Computed values

We ran r²SCAN on LiNa₃Pu₂S₆ in #12 and found that its b-axis hole mass m_h,b is 0.60 mₑ, its hole effective mass at 18 degrees from the direction perpendicular to the bc plane is 5.4 mₑ and its m_h* (18° from c) is 6.4 mₑ. When Ca₂MoO₆Sr in #14 is calculated with r²SCAN, the hole effective mass at 3 degrees from the direction perpendicular to the ab plane is 3.0 mₑ, the b-axis hole mass m_h,b is 7.7 mₑ and the m_h* (3° from a) is 9.2 mₑ. We ran r²SCAN+rVV10 on C₁₆H₃₈N₄O₄ in #2 and found that its m_h* (4° from b) is 18 mₑ. We ran r²SCAN+U on Na2LiMn(CO3)(PO4) in P21/m and found that its hole effective mass at 9 degrees from the direction perpendicular to the ab plane is 31 mₑ and its b-axis hole mass m_h,b is 45 mₑ. When stibnite S₃Sb₂ is calculated with r²SCAN+rVV10, the b-axis hole mass m_h,b is 0.74 mₑ, the m_h* (∥ c) is 1.0 mₑ and the m*_h,a is 1.8 mₑ. We ran r²SCAN on As₂CeCs₂O₈ in #141 and found that its hole effective mass in the ab plane is 2.1 mₑ and its m_h* (∥ c) is 22 mₑ. We ran r²SCAN+U on Ca₈Fe₂Mg₅O₄₈Si₁₆ in #5 and found that its b-axis hole mass m_h,b is 22 mₑ. We ran r²SCAN+U+rVV10 on VBr₂·2H₂O in #12 and found that its b-axis hole mass m_h,b is 26 mₑ and its m_h* (4° from a) is 42 mₑ.